{"compound": "Sn2GaZn", "space_group": "R3m", "method": "DFT-r2SCAN", "ħω_p [eV]": 6.87, "square root of the mean-square Fermi velocity [×10⁵ m/s]": 12.2, "ρ0 × λ [×10⁻¹⁶ Ω m²]": 13.2, "minimum plasma frequency [eV]": 6.54, "maximum plasma frequency [eV]": 7.47, "ρ0λ along the best axis [×10⁻¹⁶ Ω m²]": 10.7}
{"compound": "SnTa3C2", "space_group": "P63/mmc", "method": "DFT-r2SCAN", "ħω_p [eV]": 4.74, "square root of the mean-square Fermi velocity [×10⁵ m/s]": 5.81, "ρ0 × λ [×10⁻¹⁶ Ω m²]": 13.3, "minimum plasma frequency [eV]": 4.06, "maximum plasma frequency [eV]": 5.05, "ρ0λ along the best axis [×10⁻¹⁶ Ω m²]": 11.9}
{"compound": "IrPrGe2", "space_group": "Immm", "method": "DFT-r2SCAN", "ħω_p [eV]": 3.04, "square root of the mean-square Fermi velocity [×10⁵ m/s]": 4.35, "ρ0 × λ [×10⁻¹⁶ Ω m²]": 25.4, "minimum plasma frequency [eV]": 2.17, "maximum plasma frequency [eV]": 4.28, "ρ0λ along the best axis [×10⁻¹⁶ Ω m²]": 13.6}
{"compound": "SnZn2Ni8", "space_group": "C2/m", "method": "DFT-r2SCAN", "ħω_p [eV]": 4.28, "square root of the mean-square Fermi velocity [×10⁵ m/s]": 3.44, "ρ0 × λ [×10⁻¹⁶ Ω m²]": 11.5, "minimum plasma frequency [eV]": 4.12, "maximum plasma frequency [eV]": 4.42, "ρ0λ along the best axis [×10⁻¹⁶ Ω m²]": 10.7}
{"compound": "SnPd8Sb2", "space_group": "Cm", "method": "DFT-r2SCAN", "ħω_p [eV]": 4.35, "square root of the mean-square Fermi velocity [×10⁵ m/s]": 5.85, "ρ0 × λ [×10⁻¹⁶ Ω m²]": 15.9, "minimum plasma frequency [eV]": 3.42, "maximum plasma frequency [eV]": 4.87, "ρ0λ along the best axis [×10⁻¹⁶ Ω m²]": 12.7}
{"compound": "Y2Rh2ZnAl", "space_group": "Ibam", "method": "DFT-r2SCAN", "ħω_p [eV]": 3.70, "square root of the mean-square Fermi velocity [×10⁵ m/s]": 4.15, "ρ0 × λ [×10⁻¹⁶ Ω m²]": 15.9, "minimum plasma frequency [eV]": 2.63, "maximum plasma frequency [eV]": 4.26, "ρ0λ along the best axis [×10⁻¹⁶ Ω m²]": 12.1}
{"compound": "VCo2Ga3", "space_group": "P4/mmm", "method": "DFT-r2SCAN", "ħω_p [eV]": 2.81, "square root of the mean-square Fermi velocity [×10⁵ m/s]": 3.44, "ρ0 × λ [×10⁻¹⁶ Ω m²]": 22.6, "minimum plasma frequency [eV]": 2.13, "maximum plasma frequency [eV]": 3.10, "ρ0λ along the best axis [×10⁻¹⁶ Ω m²]": 19.4}
{"compound": "NbMgGe", "space_group": "P4/nmm", "method": "DFT-r2SCAN", "ħω_p [eV]": 4.01, "square root of the mean-square Fermi velocity [×10⁵ m/s]": 5.69, "ρ0 × λ [×10⁻¹⁶ Ω m²]": 19.0, "minimum plasma frequency [eV]": 1.73, "maximum plasma frequency [eV]": 4.76, "ρ0λ along the best axis [×10⁻¹⁶ Ω m²]": 13.9}